HSE06 (partly with r2SCAN force constants) + T-matrix and Boltzmann transport run on 4H-carborundum, substitutional chromium impurity at the silicon site, 4H phase, Si h-site, charge q = 0, 2 unpaired spins, defect density 1e20 cm⁻³, isotropic average (remark: the same calculation in r2SCAN missed its lab check; leaves out scattering by the defect's spin or reorientation; from a small supercell, whose images affect the defect strongly) finished: κph at 300 K for a 20 nm phonon-boundary scattering length = 26.7 W/m·K, κph at 300 K for a 100 nm phonon-boundary scattering length = 60.5 W/m·K, κph at 300 K for a 1000 nm phonon-boundary scattering length = 124 W/m·K